| compound | space group | case | theory | remark | result |
|---|---|---|---|---|---|
| zinc-blende silicon carbide | - | O incorporated on the C sublattice, lowest-energy configuration for each charge state | r2SCAN meta-GGA | not checked against measurements | lowest principal value of the elastic dipole (positive if it expands the crystal) (charge 0) -3.1 eV; middle principal value of the elastic dipole (positive if it expands the crystal) (charge 0) -3.1 eV; highest principal value of the elastic dipole (positive if it expands the crystal) (charge 0) 8.9 eV |
| InGaZnO$_4$ (IGZO) | P2/m, #10 | F interstitial, cation-ordered structure, lowest-energy configuration for each charge state | DD-r2SCAN | the supercell may bias an open shell's anisotropy; not checked against measurements | lowest principal value of the elastic dipole (positive if it expands the crystal) (charge 0) 7.8 eV; middle principal value of the elastic dipole (positive if it expands the crystal) (charge 0) 14.3 eV; highest principal value of the elastic dipole (positive if it expands the crystal) (charge 0) 15.6 eV |
| monoclinic hafnium oxide | P2$_1$/c, #14 | Sc incorporated on the Hf sublattice, lowest-energy configuration for each charge state | DD-r2SCAN | not checked against measurements | lowest principal value of the elastic dipole (positive if it expands the crystal) (charge -1, Fermi level at the valence band top) -1.1 eV; middle principal value of the elastic dipole (positive if it expands the crystal) (charge -1, Fermi level at the valence band top) -0.1 eV; highest principal value of the elastic dipole (positive if it expands the crystal) (charge -1, Fermi level at the valence band top) 4.1 eV |
| 2H-aluminum nitride | - | H interstitial, ground-state configuration along the migration path | r2SCAN meta-GGA | not checked against measurements | lowest principal value of the elastic dipole (positive if it expands the crystal) (charge -1, Fermi level at the valence band top) 2.5 eV; middle principal value of the elastic dipole (positive if it expands the crystal) (charge -1, Fermi level at the valence band top) 6.7 eV; highest principal value of the elastic dipole (positive if it expands the crystal) (charge -1, Fermi level at the valence band top) 6.7 eV |
| HfZrO$_4$ (HZO) | Pc, #7 | W incorporated on the Hf sublattice, ordered alloy, lowest-energy configuration for each charge state | DD-r2SCAN | the supercell may bias an open shell's anisotropy; not checked against measurements | lowest principal value of the elastic dipole (positive if it expands the crystal) (charge +1, Fermi level at the valence band top) -8.9 eV; middle principal value of the elastic dipole (positive if it expands the crystal) (charge +1, Fermi level at the valence band top) -6.8 eV; highest principal value of the elastic dipole (positive if it expands the crystal) (charge +1, Fermi level at the valence band top) -3.7 eV |
| α-alumina | - | F incorporated on the O sublattice, lowest-energy configuration for each charge state | DD-r2SCAN | not checked against measurements | lowest principal value of the elastic dipole (positive if it expands the crystal) (charge +1, Fermi level at the valence band top) -2.2 eV; middle principal value of the elastic dipole (positive if it expands the crystal) (charge +1, Fermi level at the valence band top) 1.1 eV; highest principal value of the elastic dipole (positive if it expands the crystal) (charge +1, Fermi level at the valence band top) 8.2 eV |
| monoclinic zirconia | P2$_1$/c, #14 | Re incorporated on the Zr sublattice, lowest-energy configuration for each charge state | r2SCAN meta-GGA | the supercell may bias an open shell's anisotropy; not checked against measurements | lowest principal value of the elastic dipole (positive if it expands the crystal) (charge 0) -8.2 eV; middle principal value of the elastic dipole (positive if it expands the crystal) (charge 0) -0.5 eV; highest principal value of the elastic dipole (positive if it expands the crystal) (charge 0) 3.5 eV |
| cubic indium oxide | - | In vacancy, lowest-energy configuration for each charge state | r2SCAN meta-GGA | the supercell may bias an open shell's anisotropy; not checked against measurements | lowest principal value of the elastic dipole (positive if it expands the crystal) (charge 0) -3.4 eV; middle principal value of the elastic dipole (positive if it expands the crystal) (charge 0) 3.8 eV; highest principal value of the elastic dipole (positive if it expands the crystal) (charge 0) 6.0 eV |
| CaF$_2$ (calcium fluoride) | Fm$\bar{3}$m, #225 | interstitial F, lowest-energy configuration for each charge state | HSE06 hybrid DFT | the supercell may bias an open shell's anisotropy; not checked against measurements | lowest principal value of the elastic dipole (positive if it expands the crystal) (charge 0) 2.1 eV; middle principal value of the elastic dipole (positive if it expands the crystal) (charge 0) 4.8 eV; highest principal value of the elastic dipole (positive if it expands the crystal) (charge 0) 4.8 eV |
| β-Si3N4 | P63/m | Hg on Si's site, in its lowest form at each charge | HSE06 hybrid DFT | not checked against measurements | lowest principal value of the elastic dipole (positive if it expands the crystal) (charge -2, Fermi level at the valence band top) 20.9 eV; middle principal value of the elastic dipole (positive if it expands the crystal) (charge -2, Fermi level at the valence band top) 31.3 eV; highest principal value of the elastic dipole (positive if it expands the crystal) (charge -2, Fermi level at the valence band top) 31.5 eV |
| wurtzite GaN | P63mc | As on N's site next to interstitial H, in its lowest form at each charge | DD-r2SCAN | not checked against measurements | lowest principal value of the elastic dipole (positive if it expands the crystal) (charge +1, Fermi level at the valence band top) 21.0 eV; middle principal value of the elastic dipole (positive if it expands the crystal) (charge +1, Fermi level at the valence band top) 29.9 eV; highest principal value of the elastic dipole (positive if it expands the crystal) (charge +1, Fermi level at the valence band top) 34.6 eV |
| rutile tin dioxide | - | vacancy–Cl complex ($\mathrm{V_{O}}$–$\mathrm{Cl_{O}}$), ground-state configuration along the migration path | DFT (PBEsol) | a rival form or path lies close; not checked against measurements | lowest principal value of the elastic dipole (positive if it expands the crystal) (charge +3, Fermi level at the valence band top) 8.3 eV; middle principal value of the elastic dipole (positive if it expands the crystal) (charge +3, Fermi level at the valence band top) 14.3 eV; highest principal value of the elastic dipole (positive if it expands the crystal) (charge +3, Fermi level at the valence band top) 20.1 eV |
| quartz (silica) | P3$_2$21, #154 | Cu–C complex ($\mathrm{Cu_{i}}$–$\mathrm{C_{Si}}$), lowest-energy configuration for each charge state | HSEsol | the supercell may bias an open shell's anisotropy; not checked against measurements | lowest principal value of the elastic dipole (positive if it expands the crystal) (charge 0) -3.7 eV; middle principal value of the elastic dipole (positive if it expands the crystal) (charge 0) 7.5 eV; highest principal value of the elastic dipole (positive if it expands the crystal) (charge 0) 11.0 eV |
| cubic diamond (carbon) | - | substitutional Au impurity, lowest-energy configuration for each charge state | HSE06 hybrid DFT | the spin is unsure | lowest principal value of the elastic dipole (positive if it expands the crystal) (charge +1, Fermi level at the valence band top) 33.7 eV; middle principal value of the elastic dipole (positive if it expands the crystal) (charge +1, Fermi level at the valence band top) 48.1 eV; highest principal value of the elastic dipole (positive if it expands the crystal) (charge +1, Fermi level at the valence band top) 48.1 eV |
| MnP-type nickel monosilicide | - | vacancy–Zr complex ($\mathrm{V_{Ni}}$–$\mathrm{Zr_{Ni}}$), ground-state configuration along the migration path | r2SCAN meta-GGA | a rival form or path lies close; not checked against measurements | lowest principal value of the elastic dipole (positive if it expands the crystal) 2.6 eV; middle principal value of the elastic dipole (positive if it expands the crystal) 6.9 eV; highest principal value of the elastic dipole (positive if it expands the crystal) 15.8 eV |
| C54 titanium disilicide | - | vacancy–Ag complex ($\mathrm{V_{Ti}}$–$\mathrm{Ag_{Ti}}$), ground-state configuration along the migration path | RPBE | a rival form or path lies close; not checked against measurements | lowest principal value of the elastic dipole (positive if it expands the crystal) -4.2 eV; middle principal value of the elastic dipole (positive if it expands the crystal) 2.2 eV; highest principal value of the elastic dipole (positive if it expands the crystal) 4.6 eV |